Simulation summary

Task: estimate the DFT (PBEsol) result for anatase-phase TiO2 in which 1 Sc and 1 V replace Ti atoms in a cell of 16 formula units (lowest arrangement found, stress-free, space group P1, the ideal anatase cell's axes a ≤ b, single domain at 0 K and fixed strain) (remark: the same calculation in r2SCAN+rVV10 missed its lab check; the cell is polar, so this may be a frozen ferroelectric's response).
Answer: lowest principal static permittivity 29.4, middle principal static permittivity 57.9 and highest principal static permittivity 69.2

Q: What does DFT (PBEsol) give for Ca3Ti2O7 in the Ruddlesden-Popper structure ((001) film at +2% biaxial strain, space group Cmc21, the ideal Ruddlesden-Popper cell's axes a ≤ b, single domain at 0 K and fixed strain) (remark: the same calculation in r2SCAN+rVV10 missed its lab check; the cell is polar, so this may be a frozen ferroelectric's response)?
A: The lowest principal static permittivity is 23.2, the middle principal static permittivity is 49.9 and the highest principal static permittivity is 63.1.

Q: What does DFT (PBEsol) give for rutile TiO2 with 1 Lu for Ti and 1 Ta for Ti in 8 formula units (lowest arrangement found, stress-free, space group Cm, the ideal rutile cell's axes a ≤ b, single domain at 0 K and fixed strain) (remark: the same calculation in r2SCAN+rVV10 missed its lab check; a very soft mode makes the permittivity uncertain along one axis; functionals disagree over twofold along one direction; the cell is polar, so this may be a frozen ferroelectric's response; its symmetry isn't settled; undoped rutile TiO2 comes out much too soft)?
A: The lowest principal static permittivity is 103, the middle principal static permittivity is 119 and the highest principal static permittivity is 2120.

Q: What does r²SCAN+rVV10 with PBEsol's Born charges and ε∞ give for a rutile TiO2 supercell (8 formula units) with 1 Gd substituting for Ti and 1 F for O (lowest arrangement found, stress-free, space group P1, the ideal rutile cell's axes a ≤ b, single domain at 0 K and fixed strain) (remark: this method missed its lab check; the cell is polar, so this may be a frozen ferroelectric's response; undoped rutile TiO2 comes out much too soft)?
A: The lowest principal static permittivity is 30.8, the middle principal static permittivity is 65.1 and the highest principal static permittivity is 93.0.

Task: estimate the DFT-LDA result for an anatase TiO2 supercell of 8 formula units with 2 In and 1 Mo substituting for Ti (lowest arrangement found, stress-free, space group P1, the ideal anatase cell's axes a ≤ b, single domain at 0 K and fixed strain) (remark: the same calculation in r2SCAN+rVV10 missed its lab check; the cell is polar, so this may be a frozen ferroelectric's response).
Answer: lowest principal static permittivity 18.6, middle principal static permittivity 53.0 and highest principal static permittivity 72.2

Task: estimate the DFT-LDA result for rutile TiO2 with 2 Ti replaced by Y and 1 oxygen vacancy in a supercell of 16 formula units (lowest arrangement found, stress-free, space group P1, the ideal rutile cell's axes a ≤ b, single domain at 0 K and fixed strain) (remark: the same calculation in r2SCAN+rVV10 missed its lab check; the rutile cell is partly reconstructed; the rutile cell can't hold a distortion that may lower it; the cell is polar, so this may be a frozen ferroelectric's response; undoped rutile TiO2 comes out much too soft).
Answer: lowest principal static permittivity 35.3, middle principal static permittivity 72.5 and highest principal static permittivity 176

Q: What does r²SCAN+rVV10 with PBEsol's Born charges and ε∞ give for a (110) superlattice of perovskite SrTiO3 and CaHfO3 (1 and 1 cation planes in turn, stress-free, space group Ccc2, pseudocubic axes a ≤ b, single domain at 0 K and fixed strain) (remark: this method missed its lab check; the cell is polar, so this may be a frozen ferroelectric's response; omits the quantum motion that keeps real SrTiO3 non-polar)?
A: The lowest principal static permittivity is 22.3, the middle principal static permittivity is 37.1 and the highest principal static permittivity is 41.8.

Task: estimate the r²SCAN+rVV10 with PBEsol's Born charges and ε∞ result for perovskite GdScO3 (stress-free, space group Pnma, pseudocubic axes a ≤ b ≤ c, single domain at 0 K and fixed strain).
Answer: lowest principal static permittivity 21.4, middle principal static permittivity 24.9 and highest principal static permittivity 27.0

Task: estimate the DFT (PBEsol) result for the perovskite compound SrSnO3 ((111) film at 0% biaxial strain, space group Pnma, pseudocubic axes a ≤ b ≤ c, single domain at 0 K and fixed strain) (remark: not checked against measurements).
Answer: lowest principal static permittivity 15.8, middle principal static permittivity 17.7 and highest principal static permittivity 18.0

Task: estimate the DFT-LDA result for rock-salt MgO with 4 Be for Mg in 16 formula units (one quasi-random cell, (111) film at 0% biaxial strain, space group P1, pseudocubic axes a ≤ b ≤ c, single domain at 0 K and fixed strain) (remark: the same calculation in r2SCAN+rVV10 missed its lab check; for one orientation of the dopants; r2SCAN+rVV10 misses the rise in permittivity seen in real (Be,Mg)O films).
Answer: lowest principal static permittivity 8.73, middle principal static permittivity 9.04 and highest principal static permittivity 11.6

Task: estimate the r²SCAN+rVV10 with PBEsol's Born charges and ε∞ result for Al/Sb co-substituted rutile TiO2 (1 Al and 1 Sb per 16 f.u., each replacing one Ti) (lowest arrangement found, stress-free, space group Fmm2, the ideal rutile cell's axes a ≤ b, single domain at 0 K and fixed strain) (remark: this method missed its lab check; functionals disagree over twofold along one direction; the cell is polar, so this may be a frozen ferroelectric's response; undoped rutile TiO2 comes out much too soft).
Answer: lowest principal static permittivity 164, middle principal static permittivity 180 and highest principal static permittivity 266

Q: What does DFT (PBEsol) give for perovskite SrTiO3 with 1 Ti for Sr and 1 Sr vacancy in 4 formula units (lowest arrangement found, stress-free, space group P1, pseudocubic axes a ≤ b ≤ c, single domain at 0 K and fixed strain) (remark: the same calculation in r2SCAN+rVV10 missed its lab check; omits the quantum motion that keeps real SrTiO3 non-polar)?
A: The lowest principal static permittivity is 15.1, the middle principal static permittivity is 27.7 and the highest principal static permittivity is 32.8.

Q: What does DFT-LDA give for an anatase cell of 8 TiO2 units in which lanthanum replaces 2 of the titanium atoms and 1 oxygen atom is missing (lowest arrangement found, stress-free, space group P1, the ideal anatase cell's axes a ≤ b, single domain at 0 K and fixed strain) (remark: the same calculation in r2SCAN+rVV10 missed its lab check; the anatase cell is probably only metastable; the anatase cell is partly reconstructed)?
A: The lowest principal static permittivity is 14.5, the middle principal static permittivity is 17.3 and the highest principal static permittivity is 23.2.

Q: What does r²SCAN+rVV10 with PBEsol's Born charges and ε∞ give for B1 MgO with 2 substitutional Be on the Mg sublattice per 16-formula-unit supercell (one quasi-random cell, (111) film clamped to the lattice of VN, space group P1, pseudocubic axes a ≤ b ≤ c, single domain at 0 K and fixed strain) (remark: this method missed its lab check; r2SCAN+rVV10 misses the rise in permittivity seen in real (Be,Mg)O films)?
A: The lowest principal static permittivity is 8.83, the middle principal static permittivity is 9.69 and the highest principal static permittivity is 9.97.

Q: What does DFT (PBEsol) give for rutile-structured TiO2 with Ti-site Hf substitution (1 in 8 f.u.) ((001) film at -2% biaxial strain, space group C2/m, the ideal rutile cell's axes a ≤ b, single domain at 0 K and fixed strain) (remark: the same calculation in r2SCAN+rVV10 missed its lab check; undoped rutile TiO2 comes out much too soft)?
A: The lowest principal static permittivity is 120, the middle principal static permittivity is 137 and the highest principal static permittivity is 424.

Task: estimate the r²SCAN+rVV10 with PBEsol's Born charges and ε∞ result for an anatase TiO2 supercell of 8 formula units with 2 Sc and 2 Ta substituting for Ti (lowest arrangement found, stress-free, space group P-1, the ideal anatase cell's axes a ≤ b, single domain at 0 K and fixed strain) (remark: this method missed its lab check).
Answer: lowest principal static permittivity 17.1, middle principal static permittivity 50.5 and highest principal static permittivity 56.6

Q: What does DFT-LDA give for Sr3Ti2O7:Ba (Ruddlesden-Popper structure, 2 Ba in place of Sr per 2 f.u.) (lowest arrangement found, stress-free, space group I4/mmm, the ideal Ruddlesden-Popper cell's axes a ≤ b, single domain at 0 K and fixed strain) (remark: the same calculation in r2SCAN+rVV10 missed its lab check; functionals disagree over twofold along one direction)?
A: The lowest principal static permittivity is 28.5, the middle principal static permittivity is 144 and the highest principal static permittivity is 148.

Task: estimate the DFT (PBEsol) result for vacancy-containing SrHfO3 perovskite (1 Sr-site and 1 O-site vacancy in 8 formula units) (lowest arrangement found, stress-free, space group Pm, pseudocubic axes a ≤ b ≤ c, single domain at 0 K and fixed strain) (remark: the same calculation in r2SCAN+rVV10 missed its lab check).
Answer: lowest principal static permittivity 22.3, middle principal static permittivity 26.7 and highest principal static permittivity 29.5

Task: estimate the DFT-LDA result for a perovskite BaTiO3 supercell of 8 formula units with 1 O replaced by N and another 1 by F (lowest arrangement found, stress-free, space group Cm, pseudocubic axes a ≤ b ≤ c, single domain at 0 K and fixed strain) (remark: the same calculation in r2SCAN+rVV10 missed its lab check; a very soft mode makes the permittivity uncertain along one axis; functionals disagree over twofold along one direction; the cell is polar, so this may be a frozen ferroelectric's response).
Answer: lowest principal static permittivity 32.5, middle principal static permittivity 840 and highest principal static permittivity 850

Task: estimate the DFT-LDA result for the perovskite compound SrTiO3 ((110) film clamped to the lattice of CaRuO3, space group Imma, pseudocubic axes a ≤ b, single domain at 0 K and fixed strain) (remark: the same calculation in r2SCAN+rVV10 missed its lab check; functionals disagree over twofold along one direction; functionals disagree on whether it's polar; omits the quantum motion that keeps real SrTiO3 non-polar).
Answer: lowest principal static permittivity 96.2, middle principal static permittivity 422 and highest principal static permittivity 437

Task: estimate the DFT-LDA result for Pb-doped anatase TiO2 with 1 Pb on the Ti sublattice and 2 H at interstitial sites per 8 f.u. (lowest arrangement found, stress-free, space group P2, the ideal anatase cell's axes a ≤ b, single domain at 0 K and fixed strain) (remark: the same calculation in r2SCAN+rVV10 missed its lab check).
Answer: lowest principal static permittivity 26.2, middle principal static permittivity 32.8 and highest principal static permittivity 36.6

Task: estimate the DFT (PBEsol) result for the perovskite compound LaGaO3 (stress-free, space group Pnma, pseudocubic axes a ≤ b ≤ c, single domain at 0 K and fixed strain).
Answer: lowest principal static permittivity 25.6, middle principal static permittivity 25.8 and highest principal static permittivity 29.8

Task: estimate the DFT (PBEsol) result for TiO2 in the rutile structure ((110) film strained 50% of the way to the lattice of IrO2, space group Cmm2, the ideal rutile cell's axes a ≤ b, single domain at 0 K and fixed strain) (remark: the same calculation in r2SCAN+rVV10 missed its lab check; the cell is polar, so this may be a frozen ferroelectric's response; undoped rutile TiO2 comes out much too soft).
Answer: lowest principal static permittivity 99.3, middle principal static permittivity 116 and highest principal static permittivity 144

Task: estimate the r²SCAN+rVV10 with PBEsol's Born charges and ε∞ result for rutile TiO2 with 4 O replaced by F and 1 titanium vacancy in a supercell of 16 formula units (lowest arrangement found, stress-free, space group P1, the ideal rutile cell's axes a ≤ b, single domain at 0 K and fixed strain) (remark: this method missed its lab check; the cell is polar, so this may be a frozen ferroelectric's response; undoped rutile TiO2 comes out much too soft).
Answer: lowest principal static permittivity 146, middle principal static permittivity 162 and highest principal static permittivity 239